Simulation summary

intermetallic AgZnGa (P3m1), Ge_Ga, 1 in 9 by r²SCAN+SOC (remark: doubtful) => substitutional energy 0.48 eV
tin telluride (SnTe3) (P4/mmm), (1 1 0) facet, 18.9 Å film by LDA => average DOS within approximately ±0.2 eV of the Fermi level 0.429 states/eV per atom
barium silver bismuth phosphide (BaAg2BiP) (P4/nmm), Au_Ag (4-fold site), 1 in 16 by HSE06 => substitutional energy 0.08 eV
Pt2GeSi2 (P-1), neutral V_Si (5-fold site), 30-atom cell, from the pure elements by r2SCAN => E_form 1.88 eV